r2SCAN+D3(BJ) predicts that N2IBrCl2 in P-1 has an average nearest-neighbor distance around I (CN = 2) of 2.560 Å.